First-principles data

crystal	symmetry	system	method	remark	classical capture barrier from the configuration-coordinate curves (electron capture at charge -1) [eV]	Marcus capture barrier (electron capture at charge -1) [eV]
4H-silicon carbide	P6$_3$mc	Pt at an interstitial site, total spin moment of 1 μB in the -1 charge state and 0 μB in the -2 charge state	DFT-HSE06	such barriers missed their lab check, and real ones can be far lower	0.07	0.07